formula; symmetry; system; functional; remark; result
CaMgPt2Al2; P-3m1; -; MS2; doubtful; N(E) within ~0.4 eV of E_F 0.375 states/eV per atom
Sc3Mn2PdGe3; Amm2; (010) surface plane, 16.9 Å thin film; HSE03; "not the ground state; doubtful: it includes the strain energy of another functional's geometry"; surface energy γ 1.6 J m-2